Simulation summary

- β-Si3N4(0001) (6.0 NH2, 6.0 NH per nm²) after NH2 → Cl exchange at 6.0 per nm², one impact of a neutral 50 eV Ar atom, incidence ⊥ surface, H 0.08 Å off the incident axis at height 0.7 Å, N 0.49 Å off it at depth 0.1 Å, slab T = 0 K, depth from the top host atom (+ below, − above): r²SCAN molecular dynamics (remark: one trajectory, not a mean) kinetic energy carried by the projectile 27.2 fs into the trajectory 20.37 eV, kinetic energy carried by the projectile 27.7 fs into the trajectory 19.25 eV, kinetic energy carried by the projectile 59.5 fs into the trajectory 1.07 eV, kinetic energy carried by the projectile 132.9 fs into the trajectory 2.66 eV, kinetic energy carried by the projectile 194.6 fs into the trajectory 3.71 eV, kinetic energy carried by the projectile 236 fs into the trajectory 4.42 eV